Computed values

DFT (r2SCAN) run on amorphous InGaZnO4, O atom (bonded to 1 In, 1 Ga and 2 Zn; 2.84 Å from the defect) at an O vacancy (charge +2; the missing O was bonded to 1 In, 1 Ga and 2 Zn; nearest metals Ga at 2.0 Å, Zn at 2.1 Å, Zn at 2.2 Å, In at 2.4 Å and Ga at 3.5 Å) (remark: such values missed their lab check; a learned potential made the glass) finished: ¹⁷O quadrupole coupling constant (C_Q) = -2.96 MHz, ηQ = 0.67